Ru(0001) (clean surface), reaction [C4H9O3Si]H* + RuO4 → [C4H9O3Si]RuO3(OH)* at a full inhibitor layer of butyltrihydroxysilane (bound by Si(nBu)(OH)3 → SiC4H11O3* + ½ H2; 5.1 per nm²), less one molecule per cell,, 1.57 nm² cell, gas at 10 Pa; transition-state theory on rev-vdW-DF2//r²SCAN+rVV10 (remark: not checked against measurements; from a constrained structure, not a true saddle; other bonds change too; the reference layer relaxed to a lower form; the top may be a constrained point on the way into the layer; with estimated vibrations); log10 of the reverse rate constant in s⁻¹ at 250 °C: -5.4
model SiOCH: methylated a-SiO2, 2.8 Si-CH3 nm⁻², 1.4 OH nm⁻², reaction O-H* + Co(iPr-amd)2 → O-Co(iPr-amd)* + HiPr-amd (Co(iPr-amd)2 = bis(N,N'-diisopropylacetamidinato)cobalt), 1.45 nm² cell, gas at 10 Pa; transition-state theory on ωB97M-V//r²SCAN+rVV10 (remark: not checked against measurements; one patch of a glass that a learned potential made; the slab may have a lower form); Arrhenius activation energy for desorption of the gaseous product at 250 °C: 1.24 eV; log10 k_des (k_des in s⁻¹) for the gaseous product at 250 °C: 7.6
OH-terminated amorphous HfO2 (6.7 OH nm⁻²), HfCl4 adsorbed on a full inhibitor layer of acetylacetone (enol) (bound by Hacac + OH* → C5H7O2* + H2O; 3.3 per nm²), 1.19 nm² cell; transition-state theory on optB88-vdW//r²SCAN+rVV10 (remark: not checked against measurements; one patch of a glass that a learned potential made; the adsorbed precursor has a lower state, perhaps behind a barrier; with estimated vibrations); Arrhenius desorption activation energy of the intact molecule at 250 °C: 0.68 eV; log10 of the molecular desorption rate constant in s⁻¹ at 150 °C: 10.0; log10 of the molecular desorption rate constant in s⁻¹ at 250 °C: 11.6; log10 of the molecular desorption rate constant in s⁻¹ at 350 °C: 12.7
Mo(110) (clean surface), reaction Al(iBu)3 → Al(iBu)2* + iBu* (Al(iBu)3 = triisobutylaluminium) at a full inhibitor layer of (dimethylamino)trimethylsilane (bound by SiMe3(NMe2) → SiC5H14N* + ½ H2; 2.0 per nm²), less one molecule per cell,, 1.54 nm² cell, gas at 10 Pa; transition-state theory on rev-vdW-DF2//r²SCAN+rVV10 (remark: not checked against measurements; with estimated vibrations); log10 of the net turnover frequency in s⁻¹ at 150 °C, neglecting competing reactions: 4.2; log10 of the net turnover frequency in s⁻¹ at 250 °C, neglecting competing reactions: 4.0; log10 of the net turnover frequency in s⁻¹ at 350 °C, neglecting competing reactions: 3.3
bare W(110), reaction C4H9S* → C4H8 + SH* at a full inhibitor layer of butanethiol (bound by BuSH → C4H9S* + ½ H2; 6.1 per nm²), 1.48 nm² cell; transition-state theory on rev-vdW-DF2//r²SCAN+rVV10 (remark: r2SCAN+rVV10 missed its lab check on layers' densities and losses; the loss may only thin the layer; with estimated vibrations); log10 of the net turnover frequency in s⁻¹ at 150 °C, neglecting competing reactions: -10.1; log10 of the net turnover frequency in s⁻¹ at 250 °C, neglecting competing reactions: -5.7; log10 of the net turnover frequency in s⁻¹ at 350 °C, neglecting competing reactions: -2.7; log10 of the net turnover frequency in s⁻¹ at 450 °C, neglecting competing reactions: -0.5
TiN(100) (clean surface), reaction Mo(CO)6 → Mo(CO)5* + CO* at a full inhibitor layer of (dimethylamino)dimethyl(octyl)silane (bound by SiMe2(nOct)(NMe2) → SiC12H28N* + ½ H2; 1.1 per nm²), 1.78 nm² cell, gas at 10 Pa; transition-state theory on rev-vdW-DF2//r²SCAN+rVV10 (remark: not checked against measurements; from a constrained structure, not a true saddle; its electronic state is in doubt; with estimated vibrations); log10 of the reverse rate constant in s⁻¹ at 250 °C: 12.4
hydroxylated monoclinic ZrO2(-111), with 4.5 bridging OH per nm², carrying the product of O-H* + Ru(EtCp)(NC4H4) → O-Ru(EtCp)* + pyrrole, reaction Ru(EtCp)* + H2 → RuH(EtCp)* + H* (with that H on an atom that held the fragment), 1.33 nm² cell; HSE06-D3(BJ)//r²SCAN+rVV10 (remark: not checked against measurements; a barrierless path may exist; the precursor's own reaction is doubtful); TS energy relative to separated reactants: 0.35 eV
bare Cu(111), reaction Ta(NtBu)(NMe2)3 → C10H26N4Ta* + H* (by C-H scission; Ta(NtBu)(NMe2)3 = (tert-butylimido)tris(dimethylamido)tantalum), 1.48 nm² cell; optB88-vdW//r²SCAN+rVV10 (remark: not checked against measurements); reaction energy from the separated reactants to the adsorbed products, with the surface annealed: -0.92 eV
wurtzite CoO(0001) with 5.7 bridging OH per nm² (a model of native cobalt oxide), reaction MoCl5 → MoCl4* + Cl* at a full inhibitor layer of butylphosphonic acid (bound by BuPO3H2 → PC4H10O3* + H*; 2.8 per nm²), 1.40 nm² cell, gas at 10 Pa; transition-state theory on rev-vdW-DF2//r²SCAN+rVV10 (remark: not checked against measurements; from a constrained structure, not a true saddle; this method nearly closes the oxide's gap; with estimated vibrations); base-10 logarithm of the unimolecular rate constant from the adsorbed state in s⁻¹ at 400 °C: 4.2
β-Si3N4(0001) with 6.0 Si-H/nm² and 6.0 NH/nm², reaction N-H* + RuCp2 → N-Ru(C5H5)* + CpH (RuCp2 = bis(cyclopentadienyl)ruthenium), 1.50 nm² cell; r²SCAN+rVV10 (remark: not checked against measurements; other bonds change too); ΔEr for non-interacting reactants going to non-interacting products: 1.66 eV
pristine C54-TiSi2(001), H2 adsorbed on a full inhibitor layer of aniline (bound by aniline → C6H6N* + H*; 4.5 per nm²), 1.57 nm² cell; r²SCAN+rVV10 (remark: this method missed its lab check on layers' densities and losses; the slab has a lower form); molecular adsorption energy (negative if bound): -0.20 eV